## monoclinic WAlO4 (space group C2/m, no. 12), (110) facet, 14.5 Å thick film
DFT-LDA results
remark: doubtful: it includes the strain energy of another functional's geometry
γ_surf: 1.77 J/m²

## Al4NP3 (space group R3m), (11-20) surface, 3.7 Å film
DFT (PBEsol) results
γ_surf: 0.54 J/m²

## hexagonal MgIrGe (space group P-62m, no. 189), (10-10) facet, 5.7 Å thick film
r2SCAN meta-GGA results
γ_surf: 1.76 J/m²

## BaHg2 (space group Imma), (110) surface, 4.3 Å film
WC results
γ_surf: 1.07 J/m²